We ran r2SCAN + SOC + Boltzmann transport with a constant mean free path on Nb4CoSi (niobium cobalt silicide) (space group P4/mcc) (structure optimized with r2SCAN) (remark: the same calculation in r2SCAN missed its lab check; a component's sign depends on the scattering that is assumed) and found that its ordinary Hall coefficient for B ∥ a and ωcτ ≪ 1 at 295 K (RH < 0 for electrons) is 2.98 ×10⁻¹⁰ m³/C, its low-field ordinary Hall coeff. (295 K, B ∥ c, n-type negative) is 0.237 ×10⁻¹⁰ m³/C and its ordinary ⟨RH⟩ (295 K, B → 0, orientation average) is 2.07 ×10⁻¹⁰ m³/C. We ran RPBE ΔSCF on r2SCAN+rVV10 geometries on a surface Mo atom (bonded to 10 Mo, and to C and Zn of the adsorbate; 0.2 Å above the adsorbate-free surface's top heavy atom) beside intact adsorbed ZnEt2 on clean Mo(110) (adsorbate coverage of 0.89 per nm²) (remark: its lab check passed, but had no case like this; at best metastable, as a reacted form is lower) and found that its Mo 3d5/2 binding energy (referenced to the Fermi level, calibrated to one measured line) is 227.73 eV and its molybdenum 3d5/2 core-electron binding energy shift (ΔCEBE) from the same level in the substrate is -0.17 eV. When an N vacancy near the interface of Si3N4 on Si(001) (3.7 Å into the amorphous Si3N4 from interface 1, at a site bonded to 3 Si) is calculated with HISS (remark: one site in one model; the same calculation in HSE06 missed its lab check), the defect level (+1/0) above EV of silicon is 0.79 eV and the defect level (0/-1) above EV of silicon is 0.99 eV. When dissociative electron ionisation of an isolated CoCl2(OH) molecule into CoCl2⁺, neutral OH and 2 outgoing electrons is calculated with ωB97M-V//ωB97X-D3(BJ) (remark: not checked against measurements), the thermochemical onset at 0 K is 12.54 eV. We ran CCSD(T)//PBE0-D3(BJ) on the gas-phase reaction InH2(NEt2) → InH3 + EtN=CHMe (remark: not checked against measurements) and found that its HTS − H_reactants at 298 K, single step is 124.5 kJ/mol. We ran DFT (r2SCAN) on Cl in place of Si at the CoSi(001) (B20) / TiN(111) (Ti-terminated) coincidence interface (substituting on the most open Si site, one solute atom per 1.15 nm², matched at 6:15 surface cells, rotated by 0°, TiN strained by 1.5% and -2.4%) (remark: not checked against measurements; an idealized interface, with no sites tried inside the TiN; may not be fully relaxed; the host has moments that may be an artifact; the interface was relaxed in a higher electronic state) and found that its segregation energy relative to a substitutional site in bulk CoSi (negative = favorable segregation) is -2.75 eV. We ran transition-state theory on CCSD(T)//PBE0-D3(BJ) on the gas-phase reaction SiH3(NSi2H6) + HF → SiH2F(NSi2H6) + H2 (NSi2H6: disilylamido) (remark: not checked against measurements; the barrier from the reactants' complex may be much higher) and found that its log10 of the pseudo-first-order rate coefficient (s⁻¹) at 200 °C under 100 Pa of the co-reactant is -10.3, its log10 of the pseudo-first-order rate coefficient (s⁻¹) at 300 °C under 100 Pa of the co-reactant is -8.0 and its log10 of the pseudo-first-order rate coefficient (s⁻¹) at 400 °C under 100 Pa of the co-reactant is -6.4. When a Ga atom (bonded to 4 O; 3.36 Å from the defect) at an O vacancy holding one H (charge +1; as H on metal; the missing O was bonded to 1 Ga and 3 Zn; nearest metals Zn at 1.7 Å, Zn at 1.8 Å, Zn at 2.6 Å, Ga at 3.2 Å and Ga at 3.2 Å) in amorphous gallium-zinc oxide (1:1 Ga:Zn) is calculated with DFT (r2SCAN) (remark: such values missed their lab check; a learned potential made the glass; includes a lasting rearrangement of the glass; the sign means little, as η is near 1), the C_Q (e²qQ/h) of ⁷¹Ga is -27.3 MHz and the electric field gradient asymmetry parameter is 0.94. We ran transition-state theory on HSE06-D3(BJ)//r2SCAN+rVV10 with a CCSD(T) cluster correction on the reaction H(g) + Cl* → HCl(g) (abstraction by a radical) at a surface Si atom on Si(110):Cl (periodic surface cell, 1.25 nm²) (remark: r2SCAN+rVV10 missed its lab check on barriers; includes the strain of a crowded layer) and found that its log10 of the number of barrier crossings per second per free site from the gas at 1 Torr, 400 °C is 2.5, its log10 of the number of barrier crossings per second per free site from the gas at 1 Torr, 600 °C is 3.3, its log10 of the number of barrier crossings per second per free site from the gas at 1 Torr, 800 °C is 3.8 and its log10 of the number of barrier crossings per second per free site from the gas at 1 Torr, 1000 °C is 4.2. When a free-standing 0.93 nm diameter [111] nanowire of scandium trialuminide (Al3Sc) (space group Pm-3m) (28 atoms/cell, cell formula Al21Sc7) is calculated with DFT (r2SCAN) (remark: magnetic here, unlike the bulk, perhaps spuriously), the mean change in bond length after relaxation, relative to the as-cut structure is -1.3 % and the maximum transverse internuclear separation d_max in the wire is 8.4 Å. When the reaction HfCp2Me2 → Hf(C5H5)2Me* + Me* (HfCp2Me2 = bis(cyclopentadienyl)dimethylhafnium) on amorphous MoO3 with 4.1 OH per nm² (a model of molybdenum's native oxide) (1.46 nm² cell, gas at 10 Pa) is calculated with transition-state theory on HSE06-D3(BJ)//r2SCAN+rVV10 (remark: r2SCAN+rVV10 missed its lab check on sticking probabilities; an upper limit; from a constrained structure, not a true saddle; one patch of a glass that a learned potential made; with estimated vibrations), the log10 k_fwd (k_fwd in s⁻¹, adsorbed reactant) at 250 °C is 2.3. We ran ωB97M-V//ωB97X-D3(BJ) on the gas-phase dissociation Ir(hfac)(CO)⁺ → Ir(CO)⁺ + hfac (hfac: hexafluoroacetylacetonato) (remark: not checked against measurements) and found that its 0 K dissociation energy is 3.87 eV. We ran optB88-vdW//rev-vdW-DF2 on CHNC(CH3)NC on the (111) surface of rhodium (remark: the same calculation in rev-vdW-DF2 missed its lab check) and found that its ΔEf (vs. CH4(g), NH3(g), H2(g)) is 4.46 eV. We ran hybrid DFT (HSE06) on H_i in hexagonal boron nitride (using elemental reference phases for the atomic chemical potentials) (remark: not checked against measurements) and found that its defect formation enthalpy with the Fermi energy at midgap is 1.87 eV, its most stable charge state with the Fermi level at midgap is 1 e, its E_form at the VBM (q = +1) is -0.89 eV and its E_form at the VBM (q = -1) is 5.27 eV. When the gas-phase reaction Be(OEt)2 → Be(OEt) + OEt is calculated with PBE0-D3(BJ) (remark: not checked against measurements), the DH_298 (bond dissociation enthalpy) is 482.5 kJ/mol and the ΔS of reaction at T = 298 K and p = 1 bar is 179 J/(mol K). We ran r2SCAN+rVV10 on Zr in place of Ti at the 180° domain wall on (100) in tetragonal PbTiO3 (with a and b clamped to SrTiO3, charge 0, defect at (0.5, 0.5, 0.5) of the non-polar parent's cell, one defect per 145 Å² of wall, wall moving held flat) (remark: not checked against measurements) and found that its Eb (wall step through the defect, easier direction) is 0.612 eV, its activation energy of the single wall step that crosses the defect, taken in the harder direction is 0.613 eV, its overall energy barrier for the domain wall to pass the defect, easier direction is 0.835 eV, its highest overall energy barrier for domain-wall motion past the defect in the harder direction is 0.835 eV and its intrinsic domain-wall motion barrier (no defect) for the same wall area is 0.753 eV. We ran RPBE//r2SCAN+rVV10 on MoO2Cl2 adsorbed on Ru(0001) with 1 ML of H in fcc hollow sites (simulation cell cross-section 1.01 nm²) (remark: not checked against measurements) and found that its energy of molecular adsorption, with negative values meaning bound is 0.27 eV. When gaseous ZnEt(NHMe)⁺ (doublet, cation of: ethyl(methylamido)zinc) is calculated with ωB97X-D3(BJ), the Hirshfeld atomic charge of Zn is 0.64 e, the q_Hirshfeld(Et) is -0.05 e, the Hirshfeld charge on the methylamido ligand is 0.41 e, the Hirshfeld ρs(Zn) is 0.04, the ethyl ligand spin population from Hirshfeld analysis is -0.01 and the Hirshfeld spin population on the methylamido ligand is 0.96. We ran ωB97M(2)//PBE0-D3(BJ) on the gas-phase reaction Be(OtBu)2 → Be(OtBu) + OtBu (remark: not checked against measurements) and found that its DH_298 (bond dissociation enthalpy) is 512.6 kJ/mol. We ran ωB97M-V//r2SCAN+rVV10 on the ligand transfer O* + SOCl2 → O-SOCl* + Cl*, which hands Cl to a top Si atom (originally bonded to 4 O) on amorphous SiO2 with a free OH coverage of 1.4 per nm² (1.45 nm^2 surface supercell) (remark: not checked against measurements; one patch of a glass that a learned potential made; the barrier may be largely the molecule's release from another site; the site is in a strained three-membered ring; the surface is metastable, as it has a lower form) and found that its activation energy from the adsorbed state is 1.90 eV, its transition-state energy relative to the separated reactants is 1.07 eV, its Ea,rev is 2.53 eV and its overall activation energy, taken as the largest climb from any state to a later one is 1.90 eV. We ran r2SCAN+rVV10 on the vanadium-on-hafnium defect in a suspended monolayer of 1T-HfS2 (remark: one charge is never the lowest in HSE06 (negative U); such values missed their lab check) and found that its (+1/0) CTL above the VBM is 0.02 eV, its (+1/0) CTL below the CBM is 1.61 eV and its (+1/0) charge transition level relative to the vacuum level is -6.69 eV. We ran optB86b-vdW on a bilayer of α-In2Se3-type Ga2S3 (fourfold side down) on α-In2Se3-type Ga2S3 (fourfold side up) sliding from AcBbA BcCaB to AcBbA CaAbC stacking (stacking order: bottom → top, anions: uppercase) (remark: not checked against measurements; sensitive to the choice of valence shells) and found that its interlayer BE is 19.33 meV/Å² and its maximum shear stress along the interlayer sliding path is 307 MPa. When monoclinic (P21/c) ZrO2 with Ba on 3.12% of the cation sites and compensating vacancies on 1.56% of the O sites (clamped to the polar phase's (111) plane at +3% biaxial strain, in its own lowest orientation, one quasi-random Zr31BaO63 cell) is calculated with r2SCAN+rVV10 (remark: not checked against measurements), the average clamped static dielectric constant is 21.6, the clamped out-of-plane static dielectric constant, long axis tilted ~55° and 2-fold axis ~55° from the film normal, the normal lying within the obtuse angle is 22.2, the tr(ε∞)/3 is 4.98, the ε_min^S (static, smallest principal value) is 17.9, the intermediate principal static κ at fixed strain is 22.6 and the greatest principal value of the static relative permittivity tensor at zero strain change is 24.2. When the initial uptake of bis(tert-butylimido)bis(dimethylamido)molybdenum after the inhibitor bis(dimethylamino)dimethylsilane (100 Pa; a full layer wherever it stays) on clean (110) surface of molybdenum in comparison with amorphous SiO2 bearing 4.1 OH per square nanometer (precursor gas at 10 Pa) is calculated with transition-state theory on optB88-vdW//r2SCAN+rVV10 (no better than guessing on published processes) (remark: r2SCAN+rVV10 missed its lab check on sticking probabilities; first steps on ideal surfaces, not a film's selectivity; one patch of a glass that a learned potential made; the slab has a lower form; this approach missed its lab check on selectivity; uptake on Mo(110) is rough; uptake on SiO2 is rough), the log10(R_Mo(110)/R_SiO2) for uptake at 150 °C is -28.2, the log10(R_Mo(110)/R_SiO2) for uptake at 250 °C is -22.5 and the log10(R_Mo(110)/R_SiO2) for uptake at 350 °C is -18.7. We ran rev-vdW-DF2 on r2SCAN+rVV10 geometries on one K atom on free-standing monolayer 1H-MoTe2 with two Te vacancies, one in each face and as close as they can be (remark: the same calculation in r2SCAN+rVV10 missed its lab check) and found that its binding strength at the deepest site, measured from the isolated atom (positive if bound) is 2.12 eV and its most favourable site energy, adatom on the perfect sheet taken as zero is -0.92 eV. We ran transition-state theory on ωB97M(2)//PBE0-D3(BJ) on the gas-phase reaction Zn(NMe2)2 + H2O → Zn(NMe2)(OH) + HNMe2 (remark: not checked against measurements; the reactants first form a complex; the barrier from the reactants' complex may be much higher) and found that its log10 of the pseudo-first-order rate coefficient (s⁻¹) at 200 °C under 100 Pa of the co-reactant is 5.2, its log10 of the pseudo-first-order rate coefficient (s⁻¹) at 300 °C under 100 Pa of the co-reactant is 4.8 and its log10 of the pseudo-first-order rate coefficient (s⁻¹) at 400 °C under 100 Pa of the co-reactant is 4.6. We ran r2SCAN on r2SCAN+rVV10 geometries on a surface Y atom (bonded to 6 O; 1.6 Å below the surface's top heavy atom; one of 13 alike) of hydroxylated bixbyite Y2O3(111) surface with 3.1 bridging OH groups per nm² and found that its initial-state Bader charge of Y (no core hole) is 2.20 e, its Bader charge of Y with the core hole (hole charge included) is 2.49 e and its spread of the Y 3d5/2 initial-state shifts across like atoms (highest minus lowest) is 0.48 eV. When the gas-phase reaction SnH2(NMe3) → SnH2 + NMe3 is calculated with ωB97M(2)//PBE0-D3(BJ) (remark: not checked against measurements), the DH_298 (bond dissociation enthalpy) is 107.2 kJ/mol. When Ge–O bond cleavage in Ge(OH)3-OGe(OH)3 (a cluster model of GeO2) by NH3 in aqueous solution (microsolvated by 3 extra waters, 1 mol/L etchant, associative route) is calculated with r2SCAN-D4/SMD//B3LYP-D4 (remark: this method missed its lab check), the Gibbs free energy of the reactant complex relative to the separated reactants at 25 °C is -3.3 kJ/mol, the Gibbs energy of activation Δ‡G for TS1 measured from the isolated reactants (formation of the Ge-N bond, 25 °C) is 20.6 kJ/mol, the G(first intermediate, adduct) − G(separated reactants) at 25 °C is -7.6 kJ/mol, the Gibbs energy at 25 °C of the second transition state, where the germanium–oxygen bond forms, referenced to infinitely separated reactants is 22.3 kJ/mol, the relative Gibbs energy of the adduct INT2 (25 °C, separated reactants as zero) is 12.7 kJ/mol and the ΔG(separated reactants → TS3) at 25 °C with 2 H transfers in TS3 is 36.1 kJ/mol. When the gas-phase reaction SbI → Sb + I is calculated with ωB97M(2)//PBE0-D3(BJ), the DH_298 (bond dissociation enthalpy) is 199.4 kJ/mol. When the reaction Si (second layer) + Ge (top layer) → Si (top layer) + Ge (second layer) (direct exchange between the top two layers; the two bonded atoms swap places directly, with no adatom or vacancy to help) on Ge(001) surface with a 2×1 surface unit cell and Cl termination (periodic surface cell, 2.56 nm²) is calculated with transition-state theory on RPBE//r2SCAN+rVV10 (remark: not checked against measurements), the log10 of the rate constant in s⁻¹ at 300 °C is -6.7, the log10 of the rate constant in s⁻¹ at 400 °C is -3.7 and the log10 of the rate constant in s⁻¹ at 500 °C is -1.4. We ran r2SCAN+rVV10 on polar orthorhombic (Pca21) HfO2 with Sc on 6.25% of the cation sites and W on 3.12% of the cation sites (stress-free, one quasi-random Hf29Sc2WO64 cell) and found that its effective number of nearest neighbors of Sc is 6.5, its mean bond length of scandium atoms is 2.149 Å, its effective number of nearest neighbors of Hf is 6.7, its mean bond length of hafnium atoms is 2.129 Å, its effective number of nearest neighbors of W is 6.3 and its mean bond length of tungsten atoms is 1.968 Å.